Calculated properties

ScMnSi (20-21) surface (P-62m)
functional: r2SCAN
γ_surf: 1.68 J/m^2

B1 zirconium carbide (100) surface
functional: r2SCAN
γ_surf: 1.71 J/m^2
measured: ZrC (Fm-3m): mean surface energy 0.9 J/m²

MnFe6Si (001) surface (Cmmm)
functional: r2SCAN
γ_surf: 2.46 J/m^2

NbP (niobium phosphide) (I41md), (102) face
functional: r2SCAN
γ_surf: 2.46 J/m^2

AgHg2Si2F13 (012) surface (P-1)
functional: r2SCAN
remark: perhaps lowered by a distortion
γ_surf: 0.17 J/m^2

Y3Zr2N4 (0001) surface (P-3m1)
functional: r2SCAN+rVV10
γ_surf: 1.32 J/m^2

Au2MoO6 (110) surface (P42/mnm)
functional: r2SCAN
remark: perhaps lowered by a distortion
γ_surf: 0.22 J/m^2

HfTi2Co4Sn2Sb (051) surface (Imm2)
functional: PBEsol
γ_surf: 1.98 J/m^2